[LAK on r2SCAN geometries] amorphous 1:1:2 indium-gallium-zinc oxide, O atom (bonded to 1 Ga and 2 Zn; 3.71 Å from the defect) at interstitial H (charge +1; as a hydroxyl; nearest metals Ga at 2.4 Å, Zn at 2.5 Å, Zn at 2.6 Å, Zn at 2.8 Å and Ga at 2.9 Å) (remark: such values missed their lab check; a learned potential made the glass): ¹⁷O C_Q = 3.85 MHz
[DFT-r2SCAN] amorphous In-Ga-Zn oxide (In:Ga:Zn = 3:1:2), O atom (of a hydroxyl; neighbours Zn at 2.08 Å (which has 5 O), In at 2.27 Å (6 O), In at 2.31 Å (4 O); H at 0.976 Å; 0.98 Å from the defect) at interstitial H (charge -1; as a hydroxyl; nearest metals Zn at 2.3 Å, In at 2.4 Å, In at 2.7 Å, In at 2.8 Å and In at 3.0 Å) (remark: such values missed their lab check; a learned potential made the glass; metals trap two of the electrons, and in HSE06 such forms are almost never as stable as charge +1; includes a lasting rearrangement of the glass): ¹⁷O C_Q = -5.91 MHz, EFG tensor asymmetry = 0.27